[r2SCAN] Fe₅Co₄ (space group I4/mmm): largest atomic moment = 3.02 μB, magnetisation = 2.44 T, size of the spin polarisation at Fermi level = 40 %, lead of parallel spins over the best other order = 207 meV per magnetic atom
[r2SCAN] Ni₂CrS₄ (space group Imma): largest atomic moment = 2.56 μB, magnetisation = 0.22 T, size of the spin polarisation at Fermi level = 69 %